compound; space group; system; theory; remark; result
zinc-blende silicon carbide; -; nitrogen interstitial (N_i), in the lowest-energy configuration along its migration path; HSE06 hybrid DFT; not checked against measurements; "relaxation volume of the defect with charge +1, electron chemical potential at the VBM 10.4 Å³; relaxation volume of the defect with charge +1, electron chemical potential at the CBM 10.0 Å³"
zinc-blende SiGe; F-43m, cubic; cobalt interstitial (Co_i), alloy with ordered site occupancies, energetically preferred defect structure taken separately for each charge; DD-r²SCAN; "the spin is unsure; not checked against measurements"; "Ω_rel at q = 0 4.8 Å³; slope of the defect formation energy versus biaxial strain in the (001) plane (tensile positive) for charge state 0 -34 meV/%; slope of defect formation energy vs. axial tensile strain, uniaxial stress in the [110] direction, q = 0 -16 meV/%"
wurtzite GaN; P63mc; Ti on Ga's site, in its lowest form at each charge; HSE06 hybrid DFT; not checked against measurements; "relaxation volume of the defect with charge +1, electron chemical potential at the VBM 1.8 Å³; relaxation volume of the defect with charge +1, electron chemical potential at the CBM 7.9 Å³; dΔE_f/dε for (001) in-plane biaxial strain (positive in tension), q = +1, ε_F = 0 at the VBM -76 meV/%; dE_f/dε (uniaxial stress ∥ [100], tensile ε > 0, q = +1, E_F = E_VBM) -26 meV/%"
silicon; -; niobium interstitial (Nb_i), most stable configuration of each charge state; HSE06 hybrid DFT; -; "relaxation volume of the defect with charge +2, electron chemical potential at the VBM 12.2 Å³; relaxation volume of the defect with charge +2, electron chemical potential at the CBM 6.5 Å³; dΔE_f/dε for (001) in-plane biaxial strain (positive in tension), q = +2, ε_F = 0 at the VBM -93 meV/%; dE_f/dε (uniaxial stress ∥ [110], tensile ε > 0, q = +2, E_F = E_VBM) -44 meV/%"
nickel monoaluminide; Pm-3m, cubic; magnesium replacing aluminum (MgAl); r2SCAN meta-GGA; -; "relaxation volume V_rel calculated with a supercell of 216 lattice sites 3.3 Å³; distance from the point-defect atom to the closest nickel atom 2.55 angstrom; Bader net charge of the magnesium atom forming the defect 1.60 e"
HZO; Pc, monoclinic; argon interstitial (Ar_i), ordered alloy, lowest-energy configuration along the migration path; HSE06 hybrid DFT; "depends on the cell's size; a rival form or path lies close; not checked against measurements"; Ω_rel at q = 0 18.9 Å³
diamond-cubic Ge; Fd-3m; interstitial F, in its lowest form at each charge; r2SCAN meta-GGA; -; "relaxation volume of the defect with charge +1, electron chemical potential at the VBM 18.5 Å³; relaxation volume of the defect with charge +1, electron chemical potential at the CBM 25.9 Å³; lower bound over defect orientations of the formation energy change per unit tensile biaxial strain in the (001) plane, charge +1, Fermi level at VBM -109 meV/%; biaxial strain coefficient of the defect formation energy ((001) plane, tensile positive), highest value over all orientations, charge state +1, Fermi energy at the valence-band edge -107 meV/%; strain derivative of the defect formation energy for uniaxial stress along [110] (tensile strain positive), charge state +1, E_F at the VBM, minimum over defect orientations -89 meV/%; max ∂E_form/∂ε for [110] uniaxial stress, tension positive, maximum taken over orientations, charge state q = +1, ε_F = VBM -16 meV/%"
ferroelectric orthorhombic hafnia; -; vacancy-nitrogen pair (VO–NO), most stable configuration of each charge state; DD-r²SCAN; not checked against measurements; "relaxation volume of the defect with charge -1, electron chemical potential at the VBM 0.8 Å³; relaxation volume of the defect with charge -1, electron chemical potential at the CBM -1.1 Å³; dΔE_f/dε for (001) in-plane biaxial strain (positive in tension), q = -1, ε_F = 0 at the VBM -43 meV/%; dE_f/dε (uniaxial stress ∥ [100], tensile ε > 0, q = -1, E_F = E_VBM) 12 meV/%"
corundum (aluminum oxide); -; tantalum replacing aluminum (TaAl), most stable configuration of each charge state; HSE06 hybrid DFT; not checked against measurements; Ω_rel at q = 0 10.7 Å³
palladium silicide; P-62m, hexagonal; oxygen interstitial (O_i), lowest-energy site, O coordinated by 2 Si, host Si pushed off lattice sites; r2SCAN meta-GGA; rough, from a coarse k-mesh; defect relaxation volume 14.0 Å³
fluorite-type nickel disilicide; -; rhodium replacing nickel (RhNi); RPBE; not checked against measurements; "defect relaxation volume 4.7 Å³; strain derivative of the formation energy under tensile biaxial strain in the (001) plane -23 meV/%; dE_f/dε (uniaxial stress ∥ [100], tensile ε > 0) -7 meV/%"
MgO; Fm-3m; C on O's site, in its lowest form at each charge; r2SCAN meta-GGA; not checked against measurements; "relaxation volume of the defect with charge -1, electron chemical potential at the VBM 9.6 Å³; relaxation volume of the defect with charge -1, electron chemical potential at the CBM -0.2 Å³"